fragmentation of a free ZrBr molecule into the Zr⁻ anion and atomic bromine upon electron capture / r2SCAN-D4//ωB97X-D3(BJ) (remark: not checked against measurements; includes a large, rough spin-orbit shift; a ground state's spin is unsure; an atom's spin-orbit lowering may be too small) / thermodynamic threshold (T = 0 K): 3.79 eV